First-principles data

formula  space group  theory  remark  result
ordered PdIn0.5Ga0.5 (11-23)  P6_3/mmc  DFT (r2SCAN)  -  work function 4.29 eV
TiSi2O6  C2/c  Boltzmann equation in r2SCAN  -  Wigner coherence term as a fraction of the total lattice thermal conductivity at room temperature (r2SCAN, Boltzmann transport) 4.52 %; mean relative spectral width of the phonon modes at room temperature from Boltzmann transport theory at the r²SCAN level 1.21 %; directionally averaged lattice contribution to the thermal conductivity at room temperature (DFT, r2SCAN) 10.2 W m-1 K-1
ScVO3  Pnma  hybrid DFT (HSE06)  with a line 85% as strong at 508 cm⁻¹  ν (strongest IR line, HSE06) 426 cm^-1
Ba2MnO4  I4/mmm  DFT (r2SCAN)  -  K0 109 GPa